We ran ωB97X-D3(BJ) on gaseous La(NH2)(NMe2)2 (name: amidobis(dimethylamido)lanthanum) and found that its shortest La-N distance (center to ligand) is 2.298 Å, its longest La-N distance (center to ligand) is 2.320 Å, its smallest N-La-N angle is 119 degrees and its largest N-La-N angle is 122 degrees.